With a collision-limit estimate on ωB97M-V//PBE0-D3(BJ), we obtain for the gas-phase reaction HfCp2(NEt2)2 → HfCp2(NEt2) + NEt2 (remark: not checked against measurements) an upper limit of log10 k∞ (k∞ in s⁻¹) at 200 °C of -12.5, an upper limit of log10 k∞ (k∞ in s⁻¹) at 300 °C of -6.7 and an upper limit of log10 k∞ (k∞ in s⁻¹) at 400 °C of -2.6. With a collision-limit estimate on r²SCAN-D4//PBE0-D3(BJ), we obtain for the gas-phase reaction HfHCl3 → HfHCl2 + Cl (remark: not checked against measurements) an upper limit of log10 k∞ (k∞ in s⁻¹) at 200 °C of -40.5, an upper limit of log10 k∞ (k∞ in s⁻¹) at 300 °C of -30.4 and an upper limit of log10 k∞ (k∞ in s⁻¹) at 400 °C of -23.3. Calculations on the gas-phase reaction LaCl3(AsH3) → LaCl3 + AsH3 with a collision-limit estimate on r²SCAN-D4//PBE0-D3(BJ) (remark: not checked against measurements) yield an upper limit of log10 k∞ (k∞ in s⁻¹) at 200 °C of 11.4, an upper limit of log10 k∞ (k∞ in s⁻¹) at 300 °C of 12.4 and an upper limit of log10 k∞ (k∞ in s⁻¹) at 400 °C of 13.1. Calculations on the gas-phase reaction SeMe(hmds) → SeMe + hmds (hmds: bis(trimethylsilyl)amido) with a collision-limit estimate on ωB97M-V//PBE0-D3(BJ) (remark: not checked against measurements) yield an upper limit of log10 k∞ (k∞ in s⁻¹) at 200 °C of -8.4, an upper limit of log10 k∞ (k∞ in s⁻¹) at 300 °C of -3.5 and an upper limit of log10 k∞ (k∞ in s⁻¹) at 400 °C of 0.0. With a collision-limit estimate on CCSD(T)//PBE0-D3(BJ), we obtain for the gas-phase reaction W(CO)4 → W(CO)3 + CO (remark: not checked against measurements) an upper limit of log10 k∞ (k∞ in s⁻¹) at 200 °C of -1.3, an upper limit of log10 k∞ (k∞ in s⁻¹) at 300 °C of 2.0 and an upper limit of log10 k∞ (k∞ in s⁻¹) at 400 °C of 4.3. Calculations on the gas-phase reaction CoCl2(NMe3) → CoCl2 + NMe3 with a collision-limit estimate on ωB97M(2)//PBE0-D3(BJ) (remark: not checked against measurements) yield an upper limit of log10 k∞ (k∞ in s⁻¹) at 200 °C of 3.1, an upper limit of log10 k∞ (k∞ in s⁻¹) at 300 °C of 5.5 and an upper limit of log10 k∞ (k∞ in s⁻¹) at 400 °C of 7.2. Calculations on the gas-phase reaction Zr(OMe)4(NHMe2) → Zr(OMe)4 + HNMe2 with a collision-limit estimate on r²SCAN-D4//PBE0-D3(BJ) (remark: not checked against measurements) yield an upper limit of log10 k∞ (k∞ in s⁻¹) at 200 °C of 10.0, an upper limit of log10 k∞ (k∞ in s⁻¹) at 300 °C of 11.3 and an upper limit of log10 k∞ (k∞ in s⁻¹) at 400 °C of 12.2. With a collision-limit estimate on CCSD(T)//PBE0-D3(BJ), we obtain for the gas-phase reaction AsH2(OSiMe3) → AsH2 + OSiMe3 (remark: not checked against measurements) an upper limit of log10 k∞ (k∞ in s⁻¹) at 200 °C of -18.8, an upper limit of log10 k∞ (k∞ in s⁻¹) at 300 °C of -12.3 and an upper limit of log10 k∞ (k∞ in s⁻¹) at 400 °C of -7.7. Calculations on the gas-phase reaction Mn2(CO)10 → 2 Mn(CO)5 with a collision-limit estimate on PBE0-D3(BJ) (remark: not checked against measurements; the dimer is a loose pair) yield an upper limit of log10 k∞ (k∞ in s⁻¹) at 200 °C of 3.4, an upper limit of log10 k∞ (k∞ in s⁻¹) at 300 °C of 6.5 and an upper limit of log10 k∞ (k∞ in s⁻¹) at 400 °C of 8.7. Calculations on the gas-phase reaction BiH2(CF3) → BiH2 + CF3 with a collision-limit estimate on CCSD(T)//PBE0-D3(BJ) (remark: not checked against measurements) yield an upper limit of log10 k∞ (k∞ in s⁻¹) at 200 °C of -4.6, an upper limit of log10 k∞ (k∞ in s⁻¹) at 300 °C of -0.7 and an upper limit of log10 k∞ (k∞ in s⁻¹) at 400 °C of 2.0. Calculations on the gas-phase reaction Ga(NMe2)3 → Ga(NMe2)2 + NMe2 with a collision-limit estimate on ωB97M(2)//PBE0-D3(BJ) (remark: not checked against measurements) yield an upper limit of log10 k∞ (k∞ in s⁻¹) at 200 °C of -14.5, an upper limit of log10 k∞ (k∞ in s⁻¹) at 300 °C of -8.4 and an upper limit of log10 k∞ (k∞ in s⁻¹) at 400 °C of -4.1. Calculations on the gas-phase reaction Hf(NMe2)(OMe)3 → Hf(NMe2)(OMe)2 + OMe with a collision-limit estimate on PBE0-D3(BJ) (remark: not checked against measurements) yield an upper limit of log10 k∞ (k∞ in s⁻¹) at 200 °C of -32.4, an upper limit of log10 k∞ (k∞ in s⁻¹) at 300 °C of -23.5 and an upper limit of log10 k∞ (k∞ in s⁻¹) at 400 °C of -17.2.